{"compound": "SiTc2W", "space_group": "Fm-3m, No. 225", "method": "r2SCAN", "magnetization M [μ_B/atom]": 0.00}
{"compound": "KLiSn", "space_group": "I4/mmm, No. 139", "method": "r2SCAN", "magnetization M [μ_B/atom]": 0.00}
{"compound": "O9Ti4Tl2", "space_group": "C2/m, No. 12", "method": "r2SCAN", "magnetization M [μ_B/atom]": 0.00}
{"compound": "Ca3In2O6", "space_group": "Pmc21", "method": "r2SCAN+U", "magnetization M [μ_B/atom]": 0.00}
{"compound": "Ba2Ge3", "space_group": "Cmcm", "method": "r2SCAN", "magnetization M [μ_B/atom]": 0.00}
{"compound": "AuLaO3", "space_group": "P2_1/c, No. 14", "method": "r2SCAN", "magnetization M [μ_B/atom]": 0.00}
{"compound": "SrGa2O4", "space_group": "P21/m", "method": "r2SCAN", "magnetization M [μ_B/atom]": 0.00}
{"compound": "NiTa8C4S8", "space_group": "P-3m1", "method": "r2SCAN", "magnetization M [μ_B/atom]": 0.00}
{"compound": "In6O12W", "space_group": "R-3, No. 148", "method": "HSEsol", "magnetization M [μ_B/atom]": 0.00}
{"compound": "ScTi3N4", "space_group": "Cmmm", "method": "r2SCAN", "magnetization M [μ_B/atom]": 0.00}
{"compound": "AgBiOTe", "space_group": "P4/nmm, No. 129", "method": "r2SCAN+rVV10", "magnetization M [μ_B/atom]": 0.00}
{"compound": "Ba4Cu2O9Sc2", "space_group": "Fmmm, No. 69", "method": "r2SCAN+U", "magnetization M [μ_B/atom]": 0.00}
{"compound": "AgZnInTe3", "space_group": "Cc", "method": "r2SCAN+rVV10", "magnetization M [μ_B/atom]": 0.00}
{"compound": "AlNi12Pt3", "space_group": "P4/mmm, No. 123", "method": "r2SCAN", "magnetization M [μ_B/atom]": 0.57}
{"compound": "GaIrSr2", "space_group": "R3m, No. 160", "method": "r2SCAN", "magnetization M [μ_B/atom]": 0.00}
{"compound": "ordered Sc0.5Al0.5N", "space_group": "Pna2_1, No. 33", "method": "HSE06", "magnetization M [μ_B/atom]": 0.00}
{"compound": "N4Sc5Zr", "space_group": "C2/m, No. 12", "method": "r2SCAN", "magnetization M [μ_B/atom]": 0.00}
{"compound": "O9Sc4Sr3", "space_group": "R3, No. 146", "method": "HSE06", "magnetization M [μ_B/atom]": 0.00}
{"compound": "Al2C3Ti5 MAX phase", "method": "r2SCAN", "magnetization M [μ_B/atom]": 0.00}
{"compound": "Al2Ru3Sc", "space_group": "P-3m1, No. 164", "method": "r2SCAN", "magnetization M [μ_B/atom]": 0.00}
{"compound": "InSe3Si", "space_group": "P-31m, No. 162", "method": "vdW-DF-cx", "magnetization M [μ_B/atom]": 0.00}
{"compound": "Fe7Ni2", "space_group": "P-3m1, No. 164", "method": "r2SCAN", "magnetization M [μ_B/atom]": 2.38}
{"compound": "rhombohedral perovskite lanthanum aluminate", "method": "HSE06", "magnetization M [μ_B/atom]": 0.00}
{"compound": "Dy4Hg5Zn2", "space_group": "P2/m, No. 10", "method": "r2SCAN+rVV10", "remark": "4f moments left out", "magnetization M [μ_B/atom]": 0.00}